DFT results

Mo2Mn3Si in R-3m; WC; density of states within about 0.2 eV of the Fermi level 1.046 states/eV per atom; spin polarisation near the Fermi level 35.57 %; largest spin moment on one atom 1.381 μB
manganese germanium nitride in P63/mmc; r2SCAN; density of states within about 0.2 eV of the Fermi level 0.268 states/eV per atom; spin polarisation near the Fermi level 4.74 %; shear modulus (Hill average) 121.8 GPa; Young's modulus (Hill average) 301.8 GPa; elastic constant C11 293.0 GPa; elastic constant C12 96.92 GPa
Cu in Fm-3m; r2SCAN; density of states within about 0.2 eV of the Fermi level 0.285 states/eV per atom; mean Fermi velocity 11.41 10⁵ m/s; Drude plasma energy (mean over directions) 9.270 eV; resistivity times mean free path, ρλ (mean over directions) 6.568 10⁻¹⁶ Ω m²; vs observed: plasma energy 9 eV (approximate, Drude plasma energy)
In3NAsSb in P3m1, +1% axial strain along [1-100] at fixed cross-section; r2SCAN; density of states within about 0.2 eV of the Fermi level 0.154 states/eV per atom; resistivity times mean free path, ρλ (mean over directions) 71.40 10⁻¹⁶ Ω m²; energy relative to the unstrained cell 0.573 meV/atom; uniaxial stress, positive in tension 0.757 GPa
MnZnSn in P4/nmm; HISS (remark: not the ground state); density of states within about 0.2 eV of the Fermi level 0.272 states/eV per atom; spin polarisation near the Fermi level -8.38 %; largest spin moment on one atom 4.370 μB
ε1-copper germanide, -0.5% uniaxial deformation along [001]; PBEsol; density of states within about 0.2 eV of the Fermi level 0.274 states/eV per atom; energy relative to the unstrained cell 0.070 meV/atom; uniaxial stress, positive in tension -0.552 GPa
Ba2TiSnSe6 in Fm-3m; PBEsol (remark: doubtful); density of states within about 0.2 eV of the Fermi level 0.408 states/eV per atom
fluorite-type AuIn2; PBEsol; density of states within about 0.2 eV of the Fermi level 0.343 states/eV per atom; mean Fermi velocity 11.60 10⁵ m/s
Sn2S2SeTe in P3m1, -0.5% uniaxial deformation along [1-100]; rVV10; density of states within about 0.2 eV of the Fermi level 0.273 states/eV per atom; energy relative to the unstrained cell 0.117 meV/atom; uniaxial stress, positive in tension -0.278 GPa
Zr4WCr in P4/mmm; LAK; density of states within about 0.2 eV of the Fermi level 1.062 states/eV per atom; spin polarisation near the Fermi level 14.33 %; largest spin moment on one atom 3.377 μB
V2MoRh in Fm-3m; HSE06; density of states within about 0.2 eV of the Fermi level 0.911 states/eV per atom; shear modulus (Hill average) 111.2 GPa; Young's modulus (Hill average) 291.7 GPa; elastic constant C11 435.8 GPa; elastic constant C12 169.8 GPa; elastic constant C44 98.62 GPa
TiMo7 in P4/mmm; N12; density of states within about 0.2 eV of the Fermi level 0.533 states/eV per atom